Computed values

According to LDA, Sr2BiTaO6 (space group Pmm2) has an average volume per atom of 16.1 Å³/atom. According to PBE, Ga2AlPAs2 (space group P3m1) (-1.2% [0001] uniaxial strain) has an average volume per atom of 22.5 Å³/atom.